Simulation summary

| crystal | symmetry | case | theory | remark | result |
|---|---|---|---|---|---|
| RhAl2In | I-4m2 | - | PBEsol+DMFT | - | long-time d-shell moment in the paramagnet (maximum over sites) 0.075 μB; largest instantaneous d-electron local moment 1.133 μB; quasiparticle mass enhancement 1.057 |
| LaNiGe3 | I4mm | - | PBEsol+DMFT | - | long-time d-shell moment in the paramagnet (maximum over sites) 0.010 μB; largest instantaneous d-electron local moment 0.978 μB; quasiparticle mass enhancement 1.052 |
| CrWSi4 | F222 | - | PBEsol+DMFT | - | long-time d-shell moment in the paramagnet (maximum over sites) 0.106 μB; largest instantaneous d-electron local moment 1.860 μB; quasiparticle mass enhancement 1.129 |
| SiNbC2 | I41/amd | - | PBEsol+DMFT | - | long-time d-shell moment in the paramagnet (maximum over sites) 0.071 μB; largest instantaneous d-electron local moment 1.650 μB; quasiparticle mass enhancement 1.060 |
| WVSi2C4 | P3m1 | - | PBEsol+DMFT | - | long-time d-shell moment in the paramagnet (maximum over sites) 0.165 μB; largest instantaneous d-electron local moment 1.705 μB; quasiparticle mass enhancement 1.094 |
| cubic MnZrF6 | - | - | PBEsol+DMFT | - | long-time d-shell moment in the paramagnet (maximum over sites) 4.915 μB; largest instantaneous d-electron local moment 4.924 μB |
| Hf2MnRu | Fm-3m | on the lattice of Ta2MnRu | PBEsol+DMFT | - | long-time d-shell moment in the paramagnet (maximum over sites) 0.490 μB; largest instantaneous d-electron local moment 1.862 μB; quasiparticle mass enhancement 1.377 |
| Ti2Te | I4/mmm | - | PBEsol+DMFT | - | long-time d-shell moment in the paramagnet (maximum over sites) 0.170 μB; largest instantaneous d-electron local moment 1.694 μB; quasiparticle mass enhancement 1.236 |
| Ti2TaNbC4 | P4mm | - | PBEsol+DMFT | - | long-time d-shell moment in the paramagnet (maximum over sites) 0.052 μB; largest instantaneous d-electron local moment 1.647 μB; quasiparticle mass enhancement 1.054 |
| PdAuO2 | C2/m | - | PBEsol+DMFT | - | long-time d-shell moment in the paramagnet (maximum over sites) 0.136 μB; largest instantaneous d-electron local moment 1.152 μB; quasiparticle mass enhancement 1.136 |
| IrCo2Al3 | Cmmm | - | PBEsol+DMFT | - | long-time d-shell moment in the paramagnet (maximum over sites) 0.192 μB; largest instantaneous d-electron local moment 1.334 μB; quasiparticle mass enhancement 1.408 |
| Cd2MnICl5 | Cm | - | PBEsol+DMFT | - | long-time d-shell moment in the paramagnet (maximum over sites) 4.872 μB; largest instantaneous d-electron local moment 4.885 μB |
| VGe2 | I4/mmm | - | PBEsol+DMFT | - | long-time d-shell moment in the paramagnet (maximum over sites) 0.220 μB; largest instantaneous d-electron local moment 1.902 μB; quasiparticle mass enhancement 1.249 |
| Ba2VS2Se2 | I4/mmm | - | PBEsol+DMFT | - | long-time d-shell moment in the paramagnet (maximum over sites) 0.877 μB; largest instantaneous d-electron local moment 1.945 μB; quasiparticle mass enhancement 1.734 |
| Ti2IrAl5 | C222 | - | PBEsol+DMFT | - | long-time d-shell moment in the paramagnet (maximum over sites) 0.138 μB; largest instantaneous d-electron local moment 1.627 μB; quasiparticle mass enhancement 1.095 |
| Zr2RuIn | P4/mmm | pressure: 16 GPa | PBEsol+DMFT | - | long-time d-shell moment in the paramagnet (maximum over sites) 0.067 μB; largest instantaneous d-electron local moment 1.482 μB; quasiparticle mass enhancement 1.027 |
| Ta2Mo3Ni | R-3m | - | PBEsol+DMFT | - | long-time d-shell moment in the paramagnet (maximum over sites) 0.137 μB; largest instantaneous d-electron local moment 1.742 μB; quasiparticle mass enhancement 1.147 |
| Sr2CrNbO6 | C2/m | uniaxially strained by +3% along [010] | PBEsol+DMFT | not the ground state | long-time d-shell moment in the paramagnet (maximum over sites) 2.886 μB; largest instantaneous d-electron local moment 3.044 μB |
| TaRhPb | F-43m | - | PBEsol+DMFT | - | long-time d-shell moment in the paramagnet (maximum over sites) 0.000 μB; largest instantaneous d-electron local moment 1.210 μB |
| L10 MnPd | P4/mmm | +1% biaxial strain in (001), no Poisson relaxation | PBEsol+DMFT | - | long-time d-shell moment in the paramagnet (maximum over sites) 3.995 μB; largest instantaneous d-electron local moment 4.074 μB |
| V3Cr2 | Fmmm | - | PBEsol+DMFT | - | long-time d-shell moment in the paramagnet (maximum over sites) 0.252 μB; largest instantaneous d-electron local moment 1.960 μB; quasiparticle mass enhancement 1.271 |
| Cu2SnSiO6 | Pmm2 | +1.5% [100]/[010] shear strain | PBEsol+DMFT | not the ground state | long-time d-shell moment in the paramagnet (maximum over sites) 0.859 μB; largest instantaneous d-electron local moment 0.941 μB |
| Mn2AlSi | Immm | - | PBEsol+DMFT | - | long-time d-shell moment in the paramagnet (maximum over sites) 1.825 μB; largest instantaneous d-electron local moment 2.488 μB |
| Rh2B3 | P63/mmc | - | PBEsol+DMFT | - | long-time d-shell moment in the paramagnet (maximum over sites) 0.039 μB; largest instantaneous d-electron local moment 1.292 μB; quasiparticle mass enhancement 1.057 |
| W2NbVTe8 | Imm2 | - | PBEsol+DMFT | - | long-time d-shell moment in the paramagnet (maximum over sites) 1.201 μB; largest instantaneous d-electron local moment 2.191 μB; quasiparticle mass enhancement 1.811 |
| La2NiC2 | I4/mmm | - | PBEsol+DMFT | - | long-time d-shell moment in the paramagnet (maximum over sites) 0.104 μB; largest instantaneous d-electron local moment 0.902 μB; quasiparticle mass enhancement 1.068 |
| FeS | P4/nmm | uniaxially strained by +2% along [100] | PBEsol+DMFT | - | long-time d-shell moment in the paramagnet (maximum over sites) 0.241 μB; largest instantaneous d-electron local moment 1.807 μB; quasiparticle mass enhancement 1.441 |
| Ba2CrSbO6 | Fm-3m | - | PBEsol+DMFT | - | long-time d-shell moment in the paramagnet (maximum over sites) 2.946 μB; largest instantaneous d-electron local moment 3.077 μB |
| LiFeF4 | Cmmm | uniaxially strained by +1.6% along [100] | PBEsol+DMFT | - | long-time d-shell moment in the paramagnet (maximum over sites) 4.809 μB; largest instantaneous d-electron local moment 4.827 μB |
| LaRuNAs | P4/nmm | - | PBEsol+DMFT | - | long-time d-shell moment in the paramagnet (maximum over sites) 0.066 μB; largest instantaneous d-electron local moment 1.437 μB; quasiparticle mass enhancement 1.078 |
| Lu2Mn3NiGe4 | C222 | - | PBEsol+DMFT | - | long-time d-shell moment in the paramagnet (maximum over sites) 2.285 μB; largest instantaneous d-electron local moment 2.798 μB |
| TiSiC2 | P63mc | - | PBEsol+DMFT | - | long-time d-shell moment in the paramagnet (maximum over sites) 0.000 μB; largest instantaneous d-electron local moment 1.458 μB |